Crystal  Space group  Method  Result
BeH4K2  Pnma  DFT (r2SCAN)  formation energy per atom -0.38 eV per atom
KCu5Si3  Cmcm  DFT-PBEsol  volumetric mass density 5.31 g/cm3; energy above the convex hull of competing phases 72 meV/atom; total density of states (TDOS) at EF 0.32 per eV per atom
CdZn2O3  Cmc21  hybrid DFT (HSE06)  calculated band gap 1.87 eV
RhTe16Zn15  I-43m  r²SCAN+rVV10  site magnetic moment (max.) 1.44 μB; Js 0.00 T; energy of the lowest non-ferromagnetic order relative to the ferromagnetic state -20 meV per magnetic atom